Simulation summary

- orthorhombic NiGe₂ (space group Pnnm): GGA-PBEsol v_t (polycrystal) 2.789 km/s, Θ_D (elastic) 375.1 K